Computed values

r2SCAN meta-GGA predicts that ErCu4Al in P-6m2, no. 187 (remark: 4f moments left out) has a net magnetic moment μ of 0.00 μ_B/atom.